Calculated properties

| crystal | space group | system | theory | energy of formation [eV per atom] |
|---|---|---|---|---|
| TiCrH4 | P4/mmm | no spin | r2SCAN meta-GGA | -0.20 |
| Cs$_{2}$LuRe(CN)$_{6}$ | No. 225 | - | r2SCAN meta-GGA | -0.54 |
| WRuB$_{4}$ | No. 187 | - | GGA-PBE | -0.31 |
| La2CoMnO6 | P21/m | - | r2SCAN meta-GGA | -2.81 |
| ScHf$_{9}$Ir$_{3}$Si | No. 194 | - | r2SCAN meta-GGA | -0.57 |
| BaSrF$_{4}$ | No. 174 | - | r2SCAN meta-GGA | -4.18 |
| NaMnO$_{2}$ | No. 59 | - | PBE+U | -1.97 |
| CsMoCl$_{3}$ | No. 63 | - | r2SCAN+U+rVV10 | -1.55 |
| CsPaO3 | Pm-3m | - | r2SCAN meta-GGA | -3.30 |
| Ti4Si2O11 | P-1 | - | r2SCAN meta-GGA | -3.14 |
| Mn6Au2Sn | I4/mmm | - | r2SCAN meta-GGA | -0.22 |
| K$_{3}$(B$_{12}$H$_{12}$)I | No. 166 | - | r2SCAN meta-GGA | -0.50 |
| NiMnVO$_{5}$ | No. 15 | - | r2SCAN meta-GGA | -2.06 |
| KLi$_{4}$Br$_{5}$ | No. 82 | - | r2SCAN meta-GGA | -1.75 |
| Mn$_{2}$Pt$_{4}$HgGa | No. 65 | - | GGA-PBE | -0.34 |
| monoclinic RuP$_{4}$ | - | - | r2SCAN meta-GGA | -0.17 |